Simulation summary

[PBE] GeSi₂N₄ (space group I4̄2d): formation enthalpy = -0.62 eV/atom
[BLYP+D3] Ga₂AlPAs₂ (space group Imm2) (remark: doubtful: it includes the strain energy of another functional's geometry): formation enthalpy = -0.59 eV/atom
[RPBE] HfZrO4 (space group I41/a) (remark: doubtful: it includes the strain energy of another functional's geometry): formation enthalpy = -3.31 eV/atom
[PBE] PbGeSb₂TeSe₄ (space group Cm): formation enthalpy = -0.24 eV/atom
[PET-OMat-S (machine-learned potential)] ordered In₀.₅Al₀.₅Sb (space group Pmc2₁): formation enthalpy = -0.12 eV/atom
[PBE] SrScGaO₄ (space group I4mm): formation enthalpy = -2.50 eV/atom
[PET-OMat-S (machine-learned potential)] IrNi₇Ge₂Si₆ (space group Pm): formation enthalpy = -0.45 eV/atom
[LAK] MoSi2-type Au₂Al (remark: doubtful: it includes the strain energy of another functional's geometry): formation enthalpy = -0.15 eV/atom; vs experiment: Au2Al (γ): formation enthalpy = -104.7 kJ/mol
[PBEsol] YAH (yttrium monoaluminate): formation enthalpy = -3.34 eV/atom; vs experiment: YAlO3 (perovskite, Pnma): formation enthalpy = -1813.4 kJ/mol (298 K)
[PBE] Li₂HfWO₆ (space group C2): formation enthalpy = -2.57 eV/atom
[PBEsol] TiW₂NbSi₄ (space group Pmm2): formation enthalpy = -0.31 eV/atom
[r²SCAN+rVV10] GST-124 (space group R3m) (remark: doubtful: it includes the strain energy of another functional's geometry): formation enthalpy = -0.08 eV/atom; vs experiment: GeSb2Te4 (layered tetradymite-like, R-3m): formation enthalpy = -79.14 kJ/mol (298 K, silver-saturated, extrapolated from 455-505 K, EMF of galvanic cells)
[PBE] In₃Ge₂ (space group C2/m): formation enthalpy = 0.15 eV/atom
[PBEsol] CdBeSeTe (space group P3m1): formation enthalpy = -0.34 eV/atom
[PBEsol] BAlAsSb (space group Pm): formation enthalpy = 0.19 eV/atom
[PET-OMat-S (machine-learned potential)] Fe₂RhNi (space group P4/mmm): formation enthalpy = 0.00 eV/atom
[PBE] MoSSe, sheet: formation enthalpy = -0.78 eV/atom
[PBE+D3] Mg₃Zn₄O₇ (space group R3m), R3m site ordering, fraction of unlike pairs = 29%: formation enthalpy = -2.01 eV/atom
[PBE] HgZnSSe (space group P3m1): formation enthalpy = -0.46 eV/atom
[PBE+D3(BJ)] TiTaS₄ (space group P6̄m2): formation enthalpy = -1.23 eV/atom
[revPBE] BiGaS3, sheet: formation enthalpy = -0.41 eV/atom
[LDA] Y₄GaN₅ (space group R3̄m) (remark: doubtful: it includes the strain energy of another functional's geometry): formation enthalpy = -1.92 eV/atom
[MACE-MPA-0 (machine-learned potential)] TiCuAl (space group P3m1): formation enthalpy = -0.06 eV/atom
[PBE] fluorite-type cobalt disilicide (space group Fm3̄m): formation enthalpy = -0.47 eV/atom; vs experiment: formation enthalpy = -102.9 kJ/mol
[PBE] CoNiSi₄ (space group Fd3̄m): formation enthalpy = -0.45 eV/atom
[WC] GaBP2 (space group I212121) (remark: doubtful: it includes the strain energy of another functional's geometry): formation enthalpy = -0.25 eV/atom
[LAK] HfTa3O8 (space group C2/m) (remark: doubtful: it includes the strain energy of another functional's geometry): formation enthalpy = -3.09 eV/atom
[PBEsol] Sr₂HfZrO₆ (space group Fm3̄m): formation enthalpy = -3.38 eV/atom
[PBE+D3(BJ)] SrHgPBr (space group Pmm2): formation enthalpy = -0.94 eV/atom
[PBE+D3] trigonal antimony(III) iodide: formation enthalpy = -0.66 eV/atom; vs experiment: formation enthalpy = -98 kJ/mol (298 K)
[PBEsol] AlInGa₂P₃As (space group Ima2): formation enthalpy = -0.35 eV/atom
[PET-OMat-S (machine-learned potential)] Sc3CoC4 (space group Immm): formation enthalpy = -0.51 eV/atom